DFT results

compound	symmetry	case	method	remark	maximum zone-center phonon frequency (no LO-TO splitting) [cm^-1]
SZr2	P63/mmc	[0001] axis strained by +1.5%, remaining dimensions unchanged	HSEsol	without LO-TO splitting	327
CdPb3Se3Te	R3m	-	PET-MAD-S 1.6 (machine-learned potential)	without LO-TO splitting	170
CaY2O4	Fd-3m	-	PBEsol	without LO-TO splitting	551
NiTa3	P4/mmm	-	MACE-MPA-0 (machine-learned potential)	without LO-TO splitting	140
Nb2O2IBr3	P1	+2% uniaxial strain along [010]	rVV10	without LO-TO splitting	417
MgLiVO4	Cmcm	at 10 GPa	vdW-DF2	without LO-TO splitting	897
NiV2	Fmmm	-	PBEsol	without LO-TO splitting	293
Cu6MoTi2	P6/mmm	-	PBEsol	without LO-TO splitting	270
MoN2Ti3	Imma	-	r²SCAN	without LO-TO splitting	664
CuNbNi2	P4/mmm	-	HISS	without LO-TO splitting	233
B5N4P	I-4m2	-	SevenNet-l3i5 (machine-learned potential)	doubtful: it relaxed to a cell whose proportions differ from the given one's by over 8%; without LO-TO splitting	1143
Na2InGaSe4	I-4	at 1.5 GPa	PET-OMat-S (machine-learned potential)	without LO-TO splitting	248
ordered Zn0.5Hg0.5O	C2/c	-4.5% biaxial strain parallel to (001)	PBEsol	without LO-TO splitting	618
MgSe4SiTl2	I-42m	-	PET-OMat-S (machine-learned potential)	without LO-TO splitting	398
Al2GaV3Zn6	C2/m	pressurized to 6 GPa	PBEsol	without LO-TO splitting	379
ordered Sn0.25Si0.75	Imm2	-1.6% [001] uniaxial strain	r²SCAN	without LO-TO splitting	472
vacancy-ordered double perovskite cesium hafnium bromide	Fm-3m	input cell with Fm-3m symmetry	r²SCAN	without LO-TO splitting	200
NiSi2 (nickel disilicide)	Fm-3m	-0.75% biaxial strain parallel to (110)	CHGNet 0.3.0 (machine-learned potential)	without LO-TO splitting	193
MgPb4S4Se	R-3m	-	PBEsol	without LO-TO splitting	270
O (oxygen)	P3221	-	HSE06+D3	without LO-TO splitting	1055
Cd2K2OSe2	C2/m	-	HSE06	without LO-TO splitting	579
Ir2Rh	Immm	-	PET-OMAD-S (machine-learned potential)	without LO-TO splitting	193
ordered Ga0.4Al0.6P	I-4m2	in the Ga2Al3As5 lattice	PBEsol	without LO-TO splitting	420
ordered InP0.75Sb0.25	R3m	-	GFN1-xTB (tight binding)	without LO-TO splitting	337
Ag2Ba2Br2SeTe	P4mm	-	PBEsol	without LO-TO splitting	154
Pd2Tl3	P-3m1	-	HSE03	without LO-TO splitting	143
Hg2Li2PSb	R3m	-1.5% [1-100] uniaxial strain	PBEsol	without LO-TO splitting	302
BiK2Li4Sb	Pmm2	-2.25% [001] uniaxial strain	PBEsol	without LO-TO splitting	385
ordered Hf0.5Ti0.5O2	P2/c	-	PBEsol	without LO-TO splitting	812
FeLiSSe	I212121	-	r²SCAN	not the ground state; doubtful; without LO-TO splitting	471
Cu2O4SiZn	I-4	-	SevenNet-l3i5 (machine-learned potential)	without LO-TO splitting	799
AlRuW2	I4/mmm	-	SevenNet-l3i5 (machine-learned potential)	without LO-TO splitting	298